Computed values

CrSi (F-43m)
functional: PBE
enthalpy of formation: 1.03 eV per atom
observed: CrSi (P213): formation enthalpy = -15 kcal/mol (298 K)

Hg$_{6}$S$_{5}$Te (#156)
functional: PET-OMat-S (machine-learned potential)
enthalpy of formation: -0.11 eV per atom

TaPt$_{3}$ (#221)
functional: MACE-MPA-0 (machine-learned potential)
enthalpy of formation: -0.54 eV per atom

BaSnHf2O6 (Pmm2)
functional: revPBE
remark: doubtful: it includes the strain energy of another functional's geometry
enthalpy of formation: -2.70 eV per atom

GaAl$_{4}$As$_{5}$ (#8)
functional: r²SCAN
enthalpy of formation: -0.60 eV per atom

LuTiFe$_{11}$C (#44)
functional: PBE
enthalpy of formation: -0.11 eV per atom

Pb$_{3}$S$_{2}$Se (#139)
functional: r²SCAN
enthalpy of formation: -0.68 eV per atom

HgPNI$_{2}$ (#38)
functional: LDA
enthalpy of formation: -0.02 eV per atom